(2 1 0)-oriented SnZrSr2O6 surface (space group Fm-3m, cubic), terminated by a half layer of Sr2O2, with ZrSnO4 beneath, from the bulk band edges; HSE06; electron affinity: -0.26 eV
(10-10)-oriented Ir3ScB2 surface (space group P6/mmm, hexagonal), terminated by a half layer of B, with 2 Ir beneath; r2SCAN; work function: 5.30 eV
YScO2Se (space group P21/m), Zr on Y's site; r2SCAN with HSE06 band edges (remark: further charges may be stable); zero phonon line (hole capture at charge 0): 2.58 eV; relaxation energy (hole capture at charge 0): 0.53 eV; mean phonon energy (hole capture at charge 0): 56 meV; lower bound on the Huang Rhys factor (hole capture at charge 0): 9.4; classical barrier to nonradiative capture (hole capture at charge 0): 1.97 eV; emission peak if radiative (hole capture at charge 0): 2.05 eV
Ca5B3O9F (space group Cm, monoclinic), La_Ca defect, 4b lattice site, (x, y, z) = (0.23, 0.18, 0.64), growth limit where this defect forms most easily; r2SCAN with HSE06 band edges (remark: further charges may be stable); formation energy with Fermi level at valence band top (charge +1): -3.62 eV; formation energy with Fermi level at valence band top (charge -1): 7.38 eV
(1 1 1)-oriented lead hexafluorozirconate surface (space group Cmme, orthorhombic), terminated by a half layer of F, with F, a half layer of F and Pb beneath; r2SCAN; outer atoms move out from slab middle (F): -0.04 Å
CdNa6Cl8 (space group Fm-3m, cubic), S_Cl defect, 24e site (0.24, 0, 0); r2SCAN with HSE06 band edges; unpaired electrons (charge +3): 0.00; unpaired electrons (charge +2): 1; unpaired electrons (charge +1): 0.00; unpaired electrons (charge 0): 1; unpaired electrons (charge -1): 0.00
A-type yttrium(III) oxide (space group P-3m1, trigonal), N_O defect, Wyckoff position 1a at (0, 0, 0), chemical potentials most favourable to the defect; r2SCAN with HSE06 band edges; formation energy with Fermi level at valence band top (charge +3): -2.44 eV; formation energy with Fermi level at valence band top (charge +2): -1.46 eV; formation energy with Fermi level at valence band top (charge 0): 1.70 eV; formation energy with Fermi level at valence band top (charge -1): 3.77 eV
(1 0 1)-oriented chalcopyrite copper aluminium disulphide surface, Cu-terminated, with S and Cu beneath, from the bulk band edges; r2SCAN; ionization potential: 5.42 eV
MgCu2SiS4 (space group I-42m, tetragonal), self-localized electron; r2SCAN (remark: no self-trapped carrier was found); trapping energy: 0.00 eV
Y2Zr8O19 (space group P-4m2), (001) surface, ending in O over Zr, O and O, from the bulk band edges; r2SCAN; electron affinity: 4.91 eV
(1 0 1)-oriented Rh3Mg surface (space group Imm2, orthorhombic), terminated by 2 Rh, with MgRh beneath; r2SCAN; work function: 4.70 eV
hexagonal delafossite CuYO2, V_Cu defect; r2SCAN with HSE06 band edges (remark: further charges may be stable); emission width at 300 K (electron capture at charge 0): 0.46 eV
rock-salt magnesium monosulfide, N_S defect; r2SCAN with HSE06 band edges; transition level above valence band (0/-1): 0.85 eV; transition level below conduction band (0/-1): 2.95 eV
La5Ru3Al2 (space group I213), (100) surface, ending in half a plane of La2Ru2 over La; r2SCAN; outer atoms move out from slab middle (La): -0.27 Å; outer atoms move out from slab middle (Ru): -0.59 Å
Ni2P (space group P-62m), (11-21) surface, ending in 2 P over 2 Ni and, on the other side, ending in NiP over Ni; r2SCAN; mean surface energy: 1.06 J/m²; mean tensile surface stress averaged over directions: 3.3 N/m
(1 0 0)-oriented γ-trisilicon tetranitride surface, terminated by a half layer of Si, with Si2N4 beneath; r2SCAN; surface energy: 3.09 J/m2 [measured: Si3N4 (phase not stated): mean surface energy 1.8 J/m² (clean powder)]